Within HSE06, a defect pair of a Li-on-Ga substitution and a N-on-O substitution in β-gallium oxide (charge 0, spin 1/2, on the O site with 3 Ga at a mean 1.91 Å and the Ga site with 6 O at a mean 2.00 Å, about C1 symmetry, nucleus: Ga with 5 O at 1.94 to 2.03 Å and 1 N at 2.11 Å, 2.11 Å from the atom with the most spin) (remark: the isotropic part lacks core polarization) is found to have a principal ⁶⁹Ga hyperfine value (smallest in size) of -54.0 MHz, a principal ⁶⁹Ga hyperfine value (middle in size) of -57.1 MHz and a principal ⁶⁹Ga hyperfine value (largest in size) of -58.3 MHz. Within PBE0-D3(BJ)/SMD//B3LYP-D4, the aqueous cleavage of the Si-O bond of SiF3-OSiH3 (a cluster model of SiO2) by OH⁻ (6 further explicit waters, etchant at 1 mol/L, associative path) (remark: this method missed its lab check) is found to have a Gibbs energy of the fifth transition state relative to the separated reactants (Si-O breaks, 25 °C) of -24.8 kJ/mol and a Gibbs energy of the product complex relative to the separated reactants (25 °C) of -60.4 kJ/mol. Within HSE06 on r2SCAN geometries, an In atom (with a share of the trapped electrons; neighbours O at 2.09, 2.16, 2.25 and 2.28 Å; nearest metal In at 2.84 Å; 1.96 Å from the defect) at an O vacancy (charge 0; the missing O was bonded to 4 In; nearest metals In at 1.4 Å, In at 2.0 Å, In at 2.4 Å, In at 2.8 Å and Zn at 3.7 Å) in amorphous In-Zn oxide (In:Zn = 2:1) (remark: such values missed their lab check, which had only other elements; a learned potential made the glass) is found to have a quadrupole coupling C_Q of ¹¹⁵In of -288 MHz and a field-gradient asymmetry η of 0.13. An O atom (bonded to 1 In and 3 Zn; 2.59 Å from the defect) at an O vacancy with one H 3.4 Å away (charge -1; as H on metal; the missing O was bonded to 3 In and 1 Zn; the metals nearest to the vacant site are In at 1.7 Å, Zn at 2.0 Å, Zn at 2.2 Å, Zn at 2.7 Å and Zn at 3.0 Å) in non-crystalline In-Zn oxide of metal composition In:Zn = 1:3 was studied in HSE06 on r2SCAN geometries (remark: such values missed their lab check; a learned potential made the glass; it may ionize in a larger cell; metals trap two of the electrons, and in HSE06 such forms are almost never as stable as charge +1), where its quadrupole coupling C_Q of ¹⁷O equals 3.65 MHz. Within r2SCAN ΔSCF on r2SCAN+rVV10 geometries, a surface O atom (bonded to Si, and to Al of the adsorbate; 1.5 Å below the adsorbate-free surface's top heavy atom) beside reacted AlCl3 (split into AlCl2 (on O) and CH3Cl (with CH3 from the slab, with no bond to the surface)) on OCH3-functionalized α-cristobalite SiO2(101) (4.9 groups/nm²) (0.61 nm⁻² coverage) (remark: its lab check passed, but had no case like this; other products may be lower) is found to have a core-level O 1s binding energy (from the vacuum level of the adsorbate-free surface, calibrated to one measured line) of 536.01 eV, a core-level O 1s binding-energy shift (relative to the substrate's own line) of -0.84 eV, an initial-state part of the O 1s shift (relative to the substrate's own line) of -0.74 eV and a final-state (screening) part of the O 1s shift (relative to the substrate's own line) of -0.10 eV. The band of the Si-N stretch of NH2 bonded to Si (mixed with the motion of the slab's own bonds; the lower in wavenumber of 2 such; one mode per cell) at the reacting site after the step Ru(dmbd)(CO)3 → Ru(dmbd)(CO)2* + CO (dmbd = 2,3-dimethylbutadiene) on β-Si3N4(0001) functionalized with NH2 at 6.0/nm² and NH at 6.0/nm² (computational cell 1.5 nm² in area) was studied in r2SCAN+rVV10 (remark: not checked against measurements; the product may have lower forms), where its infrared intensity (per cell, field normal to the surface) equals 19 km/mol. atomic chlorine adsorbed on the Si-terminated (111) surface of CoSi2 with 3.6 preadsorbed N(CH3)2 per nm² (slab area 1.12 × 10⁻¹⁴ cm² per cell) was studied in RPBE//rev-vdW-DF2 (remark: the same calculation in rev-vdW-DF2 missed its lab check on clean surfaces), where its adsorption energy (negative if bound) equals -2.65 eV and its change in adsorption energy from the clean surface (positive if weaker) equals 0.09 eV. One H2O molecule in Na2Si2O5 with an amorphous structure (energetically preferred site in one glass model, centered 2.28 Å from the nearest atom of the unperturbed network, closest approach H–O at 1.58 Å) was studied in r2SCAN+rVV10 (remark: not checked against measurements; a learned potential made the glass; bonds of the glass change; for the intact gas, which may also react with the glass), where its solution energy (from the free gas, negative if bound) equals -1.21 eV and its zero-point correction to the solution energy equals 0.12 eV.